First-principles data

Task: estimate the r2SCAN+rVV10 result for tetragonal Ti4VSn2Si (space group I4/mcm, #140).
Answer: ΔEf -0.54 eV atom⁻¹

Q: What does r2SCAN meta-GGA give for a (113) slab of tetragonal Nb2Ga3Al3 (space group P-4m2, #115)?
A: The electron work function is 4.24 eV.